Task: estimate the DFT (PBEsol) result for Nb₃MoO₆ [R3] (+0.5% biaxial strain in the (0001) plane).
Answer: volume per atom 11 Å³/atom

Q: What does DFT (PBEsol) give for an atomically thin sheet of AsTeCl?
A: The E_f is -0.2 eV per atom.

Q: What does DFT (PBEsol) give for ordered CdTe₀.₅S₀.₅ [P-4m2]?
A: The calculated bandgap energy is 0.3 eV.

Q: What does DFT (PBE) give for rutile stannic oxide?
A: The lowest q = 0 optical phonon frequency ν_opt (minus sign if imaginary) is 111.9 cm⁻¹.

Task: estimate the SevenNet-0 (machine-learned potential) result for NbSiC₂ [P3m1].
Answer: volume per atom 12 Å³/atom

Q: What does DFT (PBEsol) give for sodium yttrium bromide [Fm-3m] (at 2 GPa)?
A: The calculated bandgap energy is 3.1 eV.

Measurements on unstrained BeO (wurtzite, P63mc) find a band gap of 10.59 eV.
Q: What does GW (G₀W₀@PBE) give for β-beryllia (+2% biaxial strain in the (001) plane, other dimensions held)?
A: The calculated bandgap energy is 9.6 eV.

Task: estimate the PBE+D3(BJ) result for WSSe [R3m].
Answer: volume per atom 19 Å³/atom